When NiIr5 (Amm2) is calculated with DFT (r2SCAN), the bulk modulus is 343 GPa.
We ran DFT (r2SCAN) on apatite-type strontium fluorovanadate and found that its bulk modulus is 76 GPa.
We ran DFT (r2SCAN) on Nb4AgAu5 (P4/mmm) and found that its bulk modulus is 173 GPa.
We ran DFT (r2SCAN) on lanthanum rhodate (Cmcm) and found that its bulk modulus is 194 GPa.
When AgBiGe2S6 (C2/c) is calculated with DFT (r2SCAN), the bulk modulus is 46 GPa.
When C12H9GdN2O8 (Cc) is calculated with r2SCAN+rVV10, the bulk modulus is 26 GPa.
We ran DFT (r2SCAN) on YSc3Cu4 (P4/mmm) and found that its bulk modulus is 89 GPa.
When BaZr2F10 (C2/c) is calculated with DFT (r2SCAN), the bulk modulus is 39 GPa.
When Ti4TaIr5 (P4/mmm) is calculated with DFT (r2SCAN), the bulk modulus is 256 GPa.
We ran r2SCAN+U on KVP2O7 (P21/c) and found that its bulk modulus is 56 GPa.
When iron cobaltite (Imma) is calculated with r2SCAN+U, the bulk modulus is 186 GPa.
We ran r2SCAN+rVV10 on C2H6N4NaO4P (C2/c) and found that its bulk modulus is 28 GPa.
When SrYB12 (P4/mmm) is calculated with DFT (r2SCAN), the bulk modulus is 167 GPa.
When tetragonal palladium(II) fluoride is calculated with DFT (r2SCAN), the bulk modulus is 100 GPa.
Experiment gives PbO2 (rutile type, P42/mnm) a bulk modulus of 175 GPa. When lead dioxide (C2/m) is calculated with DFT (r2SCAN), the bulk modulus is 69 GPa.
We ran r2SCAN+rVV10 on cobalt(II) telluride (P4/nmm) and found that its bulk modulus is 31 GPa.
We ran DFT (r2SCAN) on Ti3Pt4Bi2Sb2 (I-42m) and found that its bulk modulus is 124 GPa.
When Li2CdPb (F-43m) is calculated with DFT (r2SCAN), the bulk modulus is 36 GPa.
When CaLaV2O6 (Pm) is calculated with r2SCAN+U, the bulk modulus is 186 GPa.
When Y4BiAsTe2 (P2/m) is calculated with r2SCAN+rVV10, the bulk modulus is 68 GPa.
We ran DFT (r2SCAN) on SrNiRhSn2 (P4/nmm) and found that its bulk modulus is 89 GPa.
We ran DFT (r2SCAN) on CoNi3 (Imm2) and found that its bulk modulus is 222 GPa.
We ran r2SCAN+U on Co2Fe3W(PO4)6 (R3) and found that its bulk modulus is 144 GPa.
We ran DFT (r2SCAN) on antifluorite lithium selenide and found that its bulk modulus is 35 GPa.